Simulation summary

[r2SCAN] Sc2Si in No. 189, with the lattice vectors of Ti2Si: density of states within about 0.2 eV of the Fermi level = 1.025 states/eV per atom
[LDA] ZrNi2Si2 in No. 139, -1.2% (001) biaxial strain: density of states within about 0.2 eV of the Fermi level = 0.607 states/eV per atom, energy relative to the unstrained cell = 3.057 meV/atom, mean in-plane stress, positive in tension = -3.101 GPa
[PBEsol] TiCrNiAl in F-43m, +2.4% uniaxial strain along [001] (remark: without LO-TO splitting): highest zone-center phonon = 334 cm⁻¹
[r²SCAN+D3(BJ)] BiTeI (bismuth tellurium iodide) in No. 12: density = 6.833 g/cm³, mean distance to the nearest neighbour = 3.053 Å, lattice constant a = 13.98 Å, lattice constant b = 4.306 Å, lattice constant c = 9.429 Å, β of the conventional cell = 127.4 °; vs lab value: BiTeI (P3m1): density 6.91 g/cm³ (experimental density)
[SevenNet-l3i5 (machine-learned potential)] NbZn2Ga in No. 123: lowest optical phonon at the zone centre (negative if imaginary) = 118.8 cm⁻¹
[PBEsol] Li2TlAsS4 in I-42m: electron effective mass = 1.44 electron masses
[PBEsol] InSn in No. 221: density of states within about 0.2 eV of the Fermi level = 0.535 states/eV per atom, mean Fermi velocity = 13.00 10⁵ m/s, elastic constant C11 = 39.47 GPa, elastic constant C12 = 54.18 GPa, elastic constant C44 = 10.77 GPa
[PBEsol+DMFT] BiRhCl6 in No. 5: largest lasting moment of a d shell in the paramagnet = 0.033 μB, largest instantaneous moment of a d shell = 1.087 μB
[GLLB-SC] InAlPAs in No. 160, +1% (0001) biaxial strain: calculated smallest direct gap = 2.152 eV
[PBEsol] LaAuGa2Al4 in No. 123: density of states within about 0.2 eV of the Fermi level = 0.244 states/eV per atom, shear modulus (Hill average) = 42.28 GPa, Young's modulus (Hill average) = 109.7 GPa, elastic constant C11 = 122.1 GPa, elastic constant C12 = 69.23 GPa, elastic constant C13 = 71.05 GPa
[HSE06] Sr2CaMg3 in No. 123 (remark: doubtful: it includes the strain energy of another functional's geometry): formation energy = -0.1 eV per atom
[r2SCAN] B20 cobalt monosilicide in No. 198, uniaxial strain ∥ [110]: -2.4%: lowest optical phonon at the zone centre (negative if imaginary) = 209.4 cm⁻¹
[PBEsol] K2Pd3Te4 in Fmmm: elastic Debye temperature = 120.8 K
[MACE-MPA-0 (machine-learned potential)] ordered Ta0.5Nb0.5Mo4 in No. 65, +2% biaxial (001) strain at constant perpendicular cell length (remark: without LO-TO splitting): highest zone-center phonon = 228 cm⁻¹
[r2SCAN] BaTiAs2O8 in No. 12: formation energy = -2.3 eV per atom
[BEEF-vdW] Ti2Nb2SeS in Imma, +2.25% shear strain between [010] and [001]: calculated band gap = 0.0 eV
[HSE06] Zn7S2Se2Te3 in No. 160: formation energy = -0.7 eV per atom
[PBEsol] MgSc2Co2 in No. 71, pressure: 1.5 GPa: density of states within about 0.2 eV of the Fermi level = 0.683 states/eV per atom
[r²SCAN+SOC] TaSb2 (tantalum diantimonide) in No. 71: density of states within about 0.2 eV of the Fermi level = 0.764 states/eV per atom
[PBEsol] MgHg6Te7 in No. 160: elastic constant C44 = 11.59 GPa, Poisson's ratio (Hill average) = 0.352, longitudinal speed of sound in a polycrystal = 2.837 km/s, transverse speed of sound in a polycrystal = 1.357 km/s, elastic Debye temperature = 139.8 K
[HSE06] AgAuCd2Ga2Te6 in P1: energy of mixing from AgCdGaTe3 and AuCdGaTe3 in the Cm structure = -0.761 meV/atom
[PBEsol] CaMgTl2BrCl5 in No. 1, pressure: 3 GPa (remark: without LO-TO splitting): highest zone-center phonon = 336 cm⁻¹
[PET-OMAD-S (machine-learned potential)] half-Heusler titanium cobalt antimonide in No. 216, uniaxial strain ∥ [110]: -2%: volume = 16 Å³ per atom
[r2SCAN] Ca2SrCl6 in No. 189: electron effective mass = 0.75 electron masses